DFT results

Si$_{0.5}$Ge$_{0.5}$(100) with Si–OH and Ge–H on every dimer, alternating sides along the dimer row, reacted ZnEt2 (split into C2H5Zn (on Ge and O) and C2H5 (on Si)), surface coverage 0.82 nm⁻² by r²SCAN on r²SCAN+rVV10 geometries (remark: one random arrangement of the alloy; other products may be lower) => ΔE$_{vac}$ (adsorbate-covered minus adsorbate-free surface) -0.16 eV
fluorinated monoclinic HfO$_{2}$(001) surface with 7.6 bridging F atoms per nm², intact adsorbed EtOH, surface coverage 0.95 nm⁻² by r²SCAN on r²SCAN+rVV10 geometries (remark: one of several forms of this termination; the surface is metastable, as it has a lower form) => ΔE$_{vac}$ (adsorbate-covered minus adsorbate-free surface) -0.75 eV